Calculated properties

ordered W₀.₅Mo₀.₅N in P3̄m1, no. 164, (0001) plane strained biaxially by +2.4%, remaining dimensions unchanged by PET-OMat-S (machine-learned potential) => strain energy per atom 26.91 meV per atom, ⟨σ∥⟩ (tension positive) 16.61 GPa